Simulation summary

Formula & Space group & Case & Functional & Remark & Result \\
\hline
intermetallic Ag$_{7}$Al & P-1, #2 & neutral hydrogen interstitial, periodic cell with 24 atoms & PBEsol & - & mean density of states in a window of roughly ±0.4 eV centred on E$_{F}$ 0.259 states/eV per atom \\
BaMgAl2Si & Imm2 & (100) surface, 9.0 Å film & SCAN+rVV10 & - & E$_{vac}$ − E$_{F}$ 3.11 eV \\
Zr10Ga3Bi3 & P-62m & neutral Zr vacancy (next to 2 Bi, 3 Ga and 10 Zr), 32-atom cell, from the pure elements & PET-MAD-S 1.6 (machine-learned potential) & - & ΔE$_{f}$ 3.03 eV \\
intermetallic RhCoAl$_{2}$ & Fm-3m, #225 & neutral missing rhodium atom, periodic cell with 32 atoms & r2SCAN+rVV10 & - & mean density of states in a window of roughly ±0.4 eV centred on E$_{F}$ 0.298 states/eV per atom \\
BaH$_{4}$O$_{2}$Br$_{2}$ (001) & C2/c, #15 & d$_{slab}$ = 15.2 Å & HSE12s & - & theoretical energy gap 5.68 eV \\
yttrium platinum boride (YPt$_{6}$B$_{2}$) & P6/mmm, #191 & neutral missing yttrium atom, 54-atom supercell, referenced to the pure elements & LDA & doubtful: it includes the strain energy of another functional's geometry & ΔE$_{f}$ 5.99 eV \\
tungsten chromium boride (WCrB) & Immm, #71 & (100) surface, d$_{slab}$ = 6.1 Å & HSE06 & - & mean density of states in a window of roughly ±0.2 eV centred on E$_{F}$ 0.560 states/eV per atom \\
tantalum vanadium silicide (TaVSi) & P4/nmm, #129 & (100) surface, d$_{slab}$ = 12.3 Å & r2SCAN & - & average nearest-neighbor distance 2.524 angstrom; slab thickness between the outermost nuclei 10.84 angstrom; minimum nearest-neighbour distance 2.471 angstrom \\
SrPd4Si2 & P42/mnm & (001) surface, 7.5 Å film & r2SCAN+SOC & doubtful: it includes the strain energy of another functional's geometry & specific surface energy 1.38 J m-2 \\
Y6Rh5Pd & Cmmm & (010) surface, 14.4 Å film & vdW-DF3-opt2 & doubtful: it includes the strain energy of another functional's geometry & specific surface energy 1.47 J m-2 \\
BaLuCuS3 & Cmcm & - & PET-MAD-S 1.6+D3(BJ) (machine-learned potential) & - & cell volume per atom 21.9 A^3/atom \\
intermetallic SrTl (110) & Pm-3m, #221 & d$_{slab}$ = 11.4 Å & PBEsol & - & E$_{vac}$ − E$_{F}$ 2.99 eV \\
K2CuO2 & I4/mmm & (100) surface, 7.7 Å film & HSE06 & - & net spin moment 0.20 Bohr magnetons per atom \\
CoPt3Ni2 & C2/m & - & LDA & - & net spin moment 0.67 Bohr magnetons per atom \\
intermetallic Mn$_{2}$CoAl$_{3}$ & P4/mmm, #123 & tin dopant on an aluminum site (12-fold site), 1 of 12 replaced & MACE-MPA-0 (machine-learned potential) & - & substitution energy 1.34 eV \\
calcium zinc germanide (CaZnGe) & P-6m2, #187 & (11-20) surface, d$_{slab}$ = 6.3 Å & LDA & - & E$_{vac}$ − E$_{F}$ 3.91 eV \\
strontium zirconium oxide (Sr$_{6}$ZrO$_{8}$) & Fm-3m, #225 & - & vdW-DF2 & - & theoretical max. energy gap near E$_{F}$ 3.445 eV; theoretical HOMO-LUMO gap 3.445 eV \\
intermetallic V$_{3}$RhPt$_{4}$ & Amm2, #38 & - & r2SCAN & - & formation energy from the elements -0.54 eV per atom \\
MoSSe & Pmmn & sheet, 2 layers & r2SCAN+D3(BJ) & - & valence band maximum below the vacuum level 5.45 eV \\
titanium ruthenium boride (Ti$_{2}$RuB$_{2}$) & P4/mbm, #127 & neutral missing titanium atom, periodic cell with 30 atoms & HSE06 & - & mean density of states in a window of roughly ±0.4 eV centred on E$_{F}$ 0.227 states/eV per atom \\
intermetallic Ca$_{2}$MgAu & P4/mmm, #123 & neutral missing magnesium atom, 32-atom supercell, referenced to the pure elements & PET-OMAD-S (machine-learned potential) & - & ΔE$_{f}$ 0.56 eV \\
Ta4SnC2As & P-6m2 & W substituting for Ta (site 1 of 2), 1 in 16 & r2SCAN+SOC & - & substitution energy 1.69 eV \\
cesium cadmium indium phosphide (CsCdInP$_{2}$) & C2/m, #12 & (100) surface, d$_{slab}$ = 6.8 Å & r2SCAN+SOC & - & valence band maximum below the vacuum level 3.56 eV \\
intermetallic TiPtAu (001) & P4/nmm, #129 & d$_{slab}$ = 8.5 Å & TM & doubtful: it includes the strain energy of another functional's geometry & specific surface energy 2.11 J m-2 \\
Ca$_{2}$Ir$_{2}$GeSi & P4mm, #99 & - & HSE06 & - & mean density of states in a window of roughly ±0.4 eV centred on E$_{F}$ 0.387 states/eV per atom \\
PtZnIn & - & (110) film, about 11 Å thick & r2SCAN & doubtful & mean density of states in a window of roughly ±0.2 eV centred on E$_{F}$ 0.430 states/eV per atom \\
BaCF (010) & C2/m, #12 & d$_{slab}$ = 6.5 Å & HSE06 & - & valence band maximum below the vacuum level 4.71 eV \\
BaScAuTe3 & Cmcm & Se substituting for Te (3-fold site), 1 in 18 & PBEsol & - & substitution energy -0.46 eV \\
zinc blende magnesium selenide & F-43m, #216 & platinum dopant on a magnesium site, 1 of 27 replaced & PET-OMat-S+D3(BJ) (machine-learned potential) & - & substitution energy 4.32 eV \\
Hf$_{2}$S$_{2}$SeTe & Pm, #6 & yttrium dopant on a hafnium site (next to 2 S, 2 Se and 2 Te), 1 of 8 replaced & PBEsol & - & theoretical HOMO-LUMO gap 0.000 eV \\
hafnium titanium tin sulfide (Hf$_{2}$Ti$_{2}$SnS$_{10}$) & - & tellurium dopant on a sulfur site (next to 1 Sn and 2 Ti) in a sheet, 1 of 30 replaced & PET-MAD-S 1.6 (machine-learned potential) & - & substitution energy 0.83 eV \\
yttrium carbide (Y$_{3}$C) & Immm, #71 & (010) surface, d$_{slab}$ = 7.4 Å & r2SCAN+SOC & doubtful: it includes the strain energy of another functional's geometry & specific surface energy 0.85 J m-2 \\